Calculated properties

* VNbO5 (space group Pmn2_1, no. 31): PET-MAD-S 1.6 (machine-learned potential) average volume per atom 13.2 Å³/atom
* Rh5Ta3 (space group Cmmm, no. 65), (001) plane strained biaxially by +0.8%: DFT-r2SCAN density of electronic states g(E) within roughly 0.2 eV on either side of the Fermi level 0.709 states/eV per atom, energy relative to the unstrained structure 1.613 meV atom⁻¹, average in-plane stress (tensile positive) 2.142 GPa